InGaSb2(100) [zincblende (110)]/MoSe2(0001) interface
functional: r²SCAN+rVV10 with HSE06 band edges
band offset VBM(InGaSb2) − VBM(MoSe2): 0.734 eV

Cmcm TaB(010) on R-3 BaSnF6(10-10)
functional: r²SCAN+rVV10
remark: this method failed a lab check: work of separation
interface separation energy: 2.52 J/m^2

film of Ta2C(0001) on AgGaSe2(103)
functional: r²SCAN+rVV10 with HSE06 band edges
remark: this method failed a lab check: a barrier's change between two metals on one substrate
φ_Bn: 0.137 eV
φ_Bp: 1.25 eV

AgInSe2(101)/trigonal SiO2(10-10) interface
functional: r²SCAN+rVV10 with HSE06 band edges
band offset VBM(AgInSe2) − VBM(SiO2): 3.39 eV
band offset CBM(AgInSe2) − CBM(SiO2): -3.59 eV